Q: What does PET-MAD-S 1.6 (machine-learned potential) give for In4AlP3N2 (space group Cm)?
A: The v_L (polycrystal) is 5.393 km/s, the aggregate shear-wave velocity V_S is 2.906 km/s and the Debye temperature Θ_D from the average sound velocity is 355.8 K.

Task: estimate the r2SCAN meta-GGA result for MgGa2TeSe3 (space group P1).
Answer: v_L (polycrystal) 3.679 km/s, aggregate shear-wave velocity V_S 2.073 km/s and Debye temperature Θ_D from the average sound velocity 227.9 K

Task: estimate the HSE06 hybrid DFT result for InGaAl2Sb4 (space group Cm).
Answer: v_L (polycrystal) 4.344 km/s, aggregate shear-wave velocity V_S 2.493 km/s and Debye temperature Θ_D from the average sound velocity 263.6 K

Q: What does GGA-PBEsol give for Mg5CdTeS2Se3 (space group Pmm2)?
A: The v_L (polycrystal) is 5.198 km/s, the aggregate shear-wave velocity V_S is 3.030 km/s and the Debye temperature Θ_D from the average sound velocity is 365.0 K.

Task: estimate the HISS result for AlGe3C3N (space group Pm).
Answer: v_L (polycrystal) 8.940 km/s, aggregate shear-wave velocity V_S 5.515 km/s and Debye temperature Θ_D from the average sound velocity 805.1 K

Task: estimate the GGA-PBEsol result for ZnInGaSe4 (space group I-4).
Answer: v_L (polycrystal) 3.591 km/s, aggregate shear-wave velocity V_S 2.045 km/s and Debye temperature Θ_D from the average sound velocity 231.7 K

Task: estimate the MACE-MPA-0 (machine-learned potential) result for Ba2YPdO6 (space group Fm-3m).
Answer: v_L (polycrystal) 5.462 km/s, aggregate shear-wave velocity V_S 2.972 km/s and Debye temperature Θ_D from the average sound velocity 398.6 K

Q: What does GGA-PBEsol give for Ba3SiO5 (space group P-43m)?
A: The v_L (polycrystal) is 4.794 km/s, the aggregate shear-wave velocity V_S is 2.395 km/s and the Debye temperature Θ_D from the average sound velocity is 305.5 K.

Task: estimate the GGA-PBEsol result for Zr2TiMnAl3 (space group P6mm).
Answer: v_L (polycrystal) 6.253 km/s, aggregate shear-wave velocity V_S 3.796 km/s and Debye temperature Θ_D from the average sound velocity 488.8 K

Q: What does GGA-PBEsol give for InGa2Al3P6 (space group Pmm2)?
A: The v_L (polycrystal) is 6.460 km/s, the aggregate shear-wave velocity V_S is 3.632 km/s and the Debye temperature Θ_D from the average sound velocity is 435.5 K.

Q: What does GGA-PBEsol give for Na2LiInBr4Cl2 (space group P1)?
A: The v_L (polycrystal) is 2.633 km/s, the aggregate shear-wave velocity V_S is 1.478 km/s and the Debye temperature Θ_D from the average sound velocity is 161.5 K.

Task: estimate the GGA-PBEsol result for Li3YSc2S3Te3 (space group P31m).
Answer: v_L (polycrystal) 4.014 km/s, aggregate shear-wave velocity V_S 1.918 km/s and Debye temperature Θ_D from the average sound velocity 222.5 K

Q: What does PET-OMat-S (machine-learned potential) give for LiNbIrTl (space group F-43m)?
A: The v_L (polycrystal) is 4.234 km/s, the aggregate shear-wave velocity V_S is 2.103 km/s and the Debye temperature Θ_D from the average sound velocity is 275.9 K.

Task: estimate the GGA-PBEsol result for YAgSSe (space group R-3m).
Answer: v_L (polycrystal) 4.103 km/s, aggregate shear-wave velocity V_S 1.832 km/s and Debye temperature Θ_D from the average sound velocity 218.4 K

Task: estimate the PBEsol+U result for Co4P4SeS3 (space group R3).
Answer: v_L (polycrystal) 7.726 km/s, aggregate shear-wave velocity V_S 4.814 km/s and Debye temperature Θ_D from the average sound velocity 669.1 K

Task: estimate the GGA-PBEsol result for Ti3MoSi2 (space group Fmm2).
Answer: v_L (polycrystal) 7.712 km/s, aggregate shear-wave velocity V_S 4.579 km/s and Debye temperature Θ_D from the average sound velocity 615.2 K